{"formula": "caesium silver bismuth chloride", "sg": "P4/mmm", "xc": "HSEsol", "calculated least direct gap [eV]": 0.38, "density [g/cm³]": 4.13, "energy above competing phases [meV/atom]": 60}
{"formula": "TaNSe", "sg": "P213", "xc": "HSE", "calculated least direct gap [eV]": 2.67}